* LaYCu2O6 (R32): MACE-MPA-0 (machine-learned potential) (remark: doubtful: the cell and its end members may not have kept one structure) mixing enthalpy with respect to R-3c LaCuO3 and R-3c YCuO3 3.079 meV atom⁻¹